Simulation summary

Compound	System	Method	Remark	Result
glassy SiO₂	reaction Si-O + HBr → Si-Br + H-O of one molecule with one Si-O bond, one 1.6 Å bond taken as typical, in a 165° Si–O–Si linkage with 4 O on the attacked Si and 2 Si on the leaving-group O, reactant state with the molecule nearby	r²SCAN+rVV10	a learned potential made the glass	Si(attacked)–O(leaving) distance 1.60 Å; Si–Br distance (attacked atom to the molecule's Br) 4.34 Å; distance between the Br of the molecule and the transferred H 1.44 Å; distance between the leaving O and the transferred H 3.09 Å
SiCl4 adsorbed on Si-terminated tetragonal MoSi2(112)	-	rev-vdW-DF2	this method missed its lab check on binding energies	Gibbs adsorption energy within the harmonic approximation at 200 °C and 10 Pa 0.77 eV; Gibbs adsorption energy within the harmonic approximation at 300 °C and 10 Pa 1.00 eV; Gibbs adsorption energy within the harmonic approximation at 400 °C and 10 Pa 1.22 eV
gas-phase oxidative addition Ru(dmbd)(CO)2 + H2 → RuH2(dmbd)(CO)2	dmbd: 2,3-dimethylbutadiene	ωB97X-D3(BJ)	a species has a lower, rearranged form; the path may end in a higher isomer of the product	change in entropy from reactants to products at 298 K and 1 bar -123.8 J/(mol K); ΔZPE_rxn 15.8 kJ/mol
clean copper (111) surface	ordered monolayer of the thiol C11H22S (R-SH → RS* + ½ H2, R = undec-10-enyl), 3.64 molecules per square nanometre, with 1 in the computational cell	optB88-vdW on rev-vdW-DF2 geometries	this kind of calculation missed its lab check; without the metal adatoms that real thiolates bind; such changes were mostly too negative; noisy by about 0.05 eV	overlayer-induced change in work function ΔW -0.79 eV